DFT results

According to PET-OMat-S (machine-learned potential), C2 Mg1 Zr3 in P6_3/mmc, no. 194 has a lowest optical phonon frequency at Γ (imaginary shown as negative) of 26.73 cm-1.

At the PET-OMAD-S (machine-learned potential) level, Ag2 Au1 In1 Sc4 in R-3m, no. 166 shows a lowest optical phonon frequency at Γ (imaginary shown as negative) of 39.74 cm-1.

According to PBEsol, Mg2 Mn2 S3 Te1 in R3m, no. 160 has a lowest optical phonon frequency at Γ (imaginary shown as negative) of 30.79 cm-1.

At the MACE-MPA-0 (machine-learned potential) level, Nb1 Pt2 Ta3 W2 in Pmm2, no. 25 shows a lowest optical phonon frequency at Γ (imaginary shown as negative) of 62.03 cm-1.

At the PBEsol level, Na2TlPS4 in I-42m shows a lowest optical phonon frequency at Γ (imaginary shown as negative) of 34.45 cm-1, a ⟨ε∞⟩ of 5.139, a n∞ (orientational average) of 2.267 and an optical birefringence (extraordinary minus ordinary) of 0.168.

At the PBEsol level, Ni1 S1 Tl1 in C2/m, no. 12 shows a lowest optical phonon frequency at Γ (imaginary shown as negative) of 44.68 cm-1.

According to PET-OMat-S (machine-learned potential), Co1 Fe6 Ir1 Ti8 in I4/mmm, no. 139 has a lowest optical phonon frequency at Γ (imaginary shown as negative) of 78.58 cm-1.

According to PET-OMat-S (machine-learned potential), La2AgPtGa4Al8 in I4/mmm has a lowest optical phonon frequency at Γ (imaginary shown as negative) of 54.73 cm-1.

According to r2SCAN, Au4 Cd3 Nb1 in P4/mmm, no. 123 has a lowest optical phonon frequency at Γ (imaginary shown as negative) of 32.17 cm-1.

According to EAM (force field), Al5 Cu1 Fe4 in P4/mmm, no. 123 has a lowest optical phonon frequency at Γ (imaginary shown as negative) of 73.06 cm-1.

According to PBEsol, Au1 Bi2 Pt1 in P-3m1, no. 164 has a lowest optical phonon frequency at Γ (imaginary shown as negative) of 59.60 cm-1.

At the SevenNet-l3i5 (machine-learned potential) level, Hg5SeTe4 in I-4m2 shows a lowest optical phonon frequency at Γ (imaginary shown as negative) of 16.35 cm-1.

At the HSE06 level, Mn1 Ti4 in I4/m, no. 87 shows a lowest optical phonon frequency at Γ (imaginary shown as negative) of 101.2 cm-1.

According to MACE-MPA-0 (machine-learned potential), Ca1 O4 Sr1 Ti1 in Cmcm, no. 63 has a lowest optical phonon frequency at Γ (imaginary shown as negative) of -118.5 cm-1.

According to CHGNet 0.3.0 (machine-learned potential), neptunium in P4/nmm, no. 129 (+2% isotropic strain within the (001) plane) (remark: doubtful: it relaxed to a cell whose proportions differ from the given one's by over 8%) has a lowest optical phonon frequency at Γ (imaginary shown as negative) of 30.21 cm-1.

According to PBEsol, Hf1 Se4 Zn2 in I-42m, no. 121 has a lowest optical phonon frequency at Γ (imaginary shown as negative) of 56.98 cm-1.

According to HSE06, Al2 Fe1 Pt1 in P4/mmm, no. 123 has a lowest optical phonon frequency at Γ (imaginary shown as negative) of 141.4 cm-1.

According to PET-OMat-S (machine-learned potential), Fe3 In1 in Pm-3n, no. 223 has a lowest optical phonon frequency at Γ (imaginary shown as negative) of 25.38 cm-1.

According to MACE-MPA-0 (machine-learned potential), Sc4RhAu2Ga in R-3m has a lowest optical phonon frequency at Γ (imaginary shown as negative) of 43.49 cm-1.

At the rVV10 level, C28H24N2O4S4 in P-1, no. 2 shows a lowest optical phonon frequency at Γ (imaginary shown as negative) of 46.45 cm-1.

At the PET-OMat-S (machine-learned potential) level, Pb3Cd3S2Te4 in P4mm shows a lowest optical phonon frequency at Γ (imaginary shown as negative) of -96.88 cm-1.

According to PET-OMAD-S (machine-learned potential), Se1 Sn3 Te2 in P-3m1, no. 164 (+1% strain along the [0001] axis, no transverse cell relaxation) has a lowest optical phonon frequency at Γ (imaginary shown as negative) of 22.36 cm-1.

At the PBEsol level, InY2Pd3 in P4/mmm shows a lowest optical phonon frequency at Γ (imaginary shown as negative) of 63.00 cm-1.

According to MACE-MPA-0 (machine-learned potential), TiCr4Mo2 in R-3m has a lowest optical phonon frequency at Γ (imaginary shown as negative) of 155.7 cm-1.

At the rVV10 level, C4H5BrN2O in P-1 (at 2 GPa) shows a lowest optical phonon frequency at Γ (imaginary shown as negative) of 44.91 cm-1.

At the LDA level, trigonal Te in P3221 shows a lowest optical phonon frequency at Γ (imaginary shown as negative) of 78.01 cm-1.

At the PBEsol level, Ti3SiGe in Cmcm shows a lowest optical phonon frequency at Γ (imaginary shown as negative) of 75.25 cm-1.

According to PBEsol, Au4 Hf1 Sc1 Si2 in Amm2, no. 38 has a lowest optical phonon frequency at Γ (imaginary shown as negative) of 45.62 cm-1.

According to PET-OMat-S (machine-learned potential), Ag1 Co1 La2 in P2_1/m, no. 11 (remark: doubtful: it relaxed to a cell whose proportions differ from the given one's by over 8%) has a lowest optical phonon frequency at Γ (imaginary shown as negative) of 37.81 cm-1.

At the PBEsol level, SrCa3Co2Ag2N2 in Fmmm shows a lowest optical phonon frequency at Γ (imaginary shown as negative) of 26.12 cm-1.

According to PET-OMat-S (machine-learned potential), RuPd3Co2Si3 in Amm2 has a lowest optical phonon frequency at Γ (imaginary shown as negative) of 86.79 cm-1.

According to WC, magnesium boron nitride in P4/mmm, no. 123 has a lowest optical phonon frequency at Γ (imaginary shown as negative) of 146.2 cm-1.